DFT results

1. α-cristobalite SiO2(101) surface with 4.9 single silanols/nm², etch step (*O)3SiF + H2O(g) → (*O)2SiF(OH) + *OH (H2O breaking the Si-O back bond; biaxially strained by +2%), supercell cross-section 1.70 nm²: r2SCAN+rVV10 (remark: charges from the smooth valence density) Bader charge QB (reacting Si, TS) 3.26 e, Bader charge QB (reacting H, TS) 0.67 e